Simulation summary

Task: estimate the DFT-r2SCAN result for ZrMnGe [P-62m, #189].
Answer: net spin moment 1.0 μB/atom

Q: What does DFT-r2SCAN give for ordered CuTe₀.₂₅S₀.₇₅ [Pmn2₁, #31]?
A: The avg. Bader vol. (Cu) is 13.4 Å³, the avg. Bader vol. (Te) is 30.6 Å³ and the avg. Bader vol. (S) is 22.3 Å³.

Task: estimate the r2SCAN+rVV10 shifted to the HSE06 gap result for LaAgTe₂ [P2/m, #10].
Answer: n_∞ 2.94, ε_∞ 8.62, refractive index at a wavelength of 589 nm 3.62, double refraction at long wavelengths 0.100, Δn at 589 nm 0.199 and energy at which direct absorption first reaches 1 per micrometre 1.89 eV

Q: What does DFT-r2SCAN give for Mg₂Co₃Ge [P6₃/mmc, #194]?
A: The avg. Bader charge (Mg) is 1.59 e, the avg. Bader charge (Co) is -0.75 e and the avg. Bader charge (Ge) is -0.94 e.

Task: estimate the DFT-r2SCAN result for W₄BeB₃ [Pmm2, #25].
Answer: 450 nm reflectance 50 %, 550 nm reflectance 51 %, 633 nm reflectance 58 % and 650 nm reflectance 60 %

Q: What does r2SCAN+rVV10 give for Dy₅Sb₃ [P6₃/mcm, #193] (remark: 4f moments left out)?
A: The slope of ln(magnetic moment) vs. ln(volume) is 0.62 and the B is 74.9 GPa.

Q: What does DFT-r2SCAN give for VWNi6 [Pmm2]?
A: The V 3d contribution to N(E_F) in states per eV per V atom is 1.04, the W 5d contribution to N(E_F) in states per eV per W atom is 0.66 and the Ni 3d contribution to N(E_F) in states per eV per Ni atom is 0.48.

Task: estimate the r2SCAN+SOC result for SrGa₂TiO₆ [C2/c, #15].
Answer: r2SCAN gap with SOC 4.25 eV

Q: What does DFT-r2SCAN give for BaSr₂Cd₄ [Immm, #71]?
A: The σ_abs/V for a small spherical nanoparticle in water at λ = 400–700 nm is 48 μm²/μm³ and the σ_abs/V for a small spherical nanoparticle in water at λ = 700–1350 nm is 6.1 μm²/μm³.

Task: estimate the r2SCAN+rVV10 result for K₃Sr₃GaSb₄ [P6₃mc, #186].
Answer: band center ε_5s − E_VBM of occupied Sb states -8.45 eV, electron occupation of the 5p subshell per antimony atom 4.6 and band center ε_5p − E_VBM of occupied Sb states -1.42 eV

Task: estimate the DFT-r2SCAN result for CrIrAl₂ [Fm-3m, #225].
Answer: size of the spin moment per chromium atom with spin-orbit interaction included 3.09 μB and net spin magnetic moment including spin–orbit interaction 3.25 μB per formula unit

Task: estimate the DFT-r2SCAN result for Ta₃CrB₈ [P6/mmm, #191].
Answer: DOS at the Fermi level (SOC included) 0.23 per eV per atom and E_coh (SOC) 6.91 eV per atom

Q: What does DFT-r2SCAN give for K₃AuO₂ [P4₂/mnm, #136]?
A: The electron effective mass m* is 2.20 mₑ.

Task: estimate the DFT-r2SCAN result for Zr₂V₃Mo [R-3m, #166].
Answer: mean combined spin moment of each V atom and the polarization it induces 0.74 μB

Task: estimate the DFT-r2SCAN result for lutetium oxysulfate [C2/c, #15].
Answer: EFG tensor eigenvalue V_zz for Lu 17.7 ×10²¹ V/m², Lu quadrupolar asymmetry parameter η_Q 0.21, Lu NQCC (absolute value) 1491 MHz, highest nuclear quadrupole resonance frequency of lutetium 318 MHz, EFG tensor eigenvalue V_zz for S 1.17 ×10²¹ V/m² and S quadrupolar asymmetry parameter η_Q 0.26

Task: estimate the r2SCAN+rVV10 result for C₁₃H₉BrF₅N [Pc, #7].
Answer: electron occupation of the 4p subshell per bromine atom 5.7, band center ε_4p − E_VBM of occupied Br states -0.23 eV, electron occupation of the 2p subshell per fluorine atom 5.2 and band center ε_2p − E_VBM of occupied F states -6.36 eV

Q: What does DFT-r2SCAN give for Ni₂Au₂In [Imma, #74]?
A: The imaginary part of the dielectric constant due to interband transitions at 3 eV is 12 and the imaginary part of the dielectric constant due to interband transitions at 5 eV is 6.0.

Task: estimate the DFT-r2SCAN result for SrGa₂Al₂ [I4/mmm, #139].
Answer: Sr 4d contribution to N(E_F) in states per eV per Sr atom 0.16, Ga 4s contribution to N(E_F) in states per eV per Ga atom 0.060, Ga 4p contribution to N(E_F) in states per eV per Ga atom 0.19 and Al 3p contribution to N(E_F) in states per eV per Al atom 0.19

Q: What does DFT-r2SCAN give for SrCu2GaSe4 [I-42m]?
A: The Ga quadrupolar asymmetry parameter η_Q is 0.00, the Ga NQCC (absolute value) is 0.505 MHz, the highest nuclear quadrupole resonance frequency of gallium is 0.252 MHz, the EFG tensor eigenvalue V_zz for Se is -22.3 ×10²¹ V/m² and the Se quadrupolar asymmetry parameter η_Q is 0.02.

Q: What does DFT-r2SCAN give for ScTiCoRu [F-43m]?
A: The 450 nm reflectance is 53 %, the 550 nm reflectance is 53 %, the 633 nm reflectance is 51 % and the 650 nm reflectance is 51 %.

Task: estimate the DFT-r2SCAN result for Sr2Al2Si [C2/m] (remark: metallic, and in good metals electrons carry most of the heat).
Answer: bulk/shear modulus ratio 1.32, longitudinal wave speed c_L 5.36 km s⁻¹, shear wave velocity 3.29 km s⁻¹, average sound velocity 3.63 km s⁻¹, Debye temperature θ_D 356 K and lower limit of lattice thermal conductivity 0.72 W m-1 K-1

Q: What does r2SCAN+U give for Ti2SnTaO8 [Cmmm]?
A: The avg. Bader charge (Ti) is 2.29 e, the avg. Bader charge (Sn) is 2.59 e, the avg. Bader charge (Ta) is 3.06 e and the avg. Bader charge (O) is -1.28 e.

Q: What does r2SCAN+rVV10 give for GeAs₂Se₄ [R-3m, #166]?
A: The avg. Bader vol. (Ge) is 17.0 Å³, the avg. Bader vol. (As) is 17.8 Å³ and the avg. Bader vol. (Se) is 26.5 Å³.

Q: What does DFT-r2SCAN give for La₂ScPd₉ [P4/mmm, #123]?
A: The avg. Bader charge (La) is 1.46 e, the avg. Bader charge (Sc) is 1.67 e and the avg. Bader charge (Pd) is -0.51 e.